Calculated properties

| formula | symmetry | theory | mass per unit volume [g/cc] | E_hull (compound itself excluded from the hull) [meV/atom] | cohesive energy [eV per atom] |
|---|---|---|---|---|---|
| Be3(SH)2Se2 | Fdd2 | r2SCAN+rVV10 | 2.92 | 40 | 3.82 |